Calculated properties

α-cristobalite SiO2(101) with a single-silanol density of 4.9 nm⁻², band of the O-H stretch of weakly hydrogen-bonded OH bonded to Si (4 modes per cell) at the reacting site after the step O-H* + MoOCl4 → O-MoOCl3* + HCl, 1.6 nm² supercell; GGA-PBEsol (remark: such values missed their lab check in r2SCAN+rVV10; the product may have lower forms); harmonic wavenumber (intensity-weighted mean) 3593 cm-1
silicon (111) surface terminated with one OH group per outermost atom, band of the torsion of OH bonded to Si (the higher in wavenumber of 2 such; one mode per cell) at the reacting site after the step O-H* + MoO2Cl2 → O-MoO2Cl* + HCl, 1.2 nm² supercell; r2SCAN+rVV10 (remark: an idealized termination; the product may have lower forms); harmonic wavenumber 496 cm-1; harmonic wavenumber with D in place of H 366 cm-1
HfO2(-111) (monoclinic, clean surface), band of the symmetric C-H stretch of CH3 bonded to Si (the higher in wavenumber of 2 such; one mode per cell) at the reacting site after the step SiMe2(NMe2)2 → SiMe2(NMe2)* + NMe2*, 1.3 nm² supercell; r2SCAN+rVV10 (remark: such values missed their lab check in r2SCAN+rVV10; the product may have lower forms); harmonic wavenumber 3012 cm-1; anharmonic wavenumber (Morse estimate) 2885 cm-1; harmonic wavenumber with D in place of H 2165 cm-1
amorphous Si3N4 with 4.3 NH2 and 4.3 NH per nm², band of the symmetric N-H stretch of hydrogen-bonded NH2 bonded to Si (mixed with the antisymmetric N-H stretch of weakly hydrogen-bonded NH2 bonded to Si; one mode per cell) at the reacting site before the step N-H* + SiMe3(NMe2) → N-SiMe3* + HNMe2, 1.2 nm² cell; rev-vdW-DF2 (remark: such values missed their lab check in r2SCAN+rVV10; one small patch, and a learned potential made the glass); harmonic wavenumber 3411 cm-1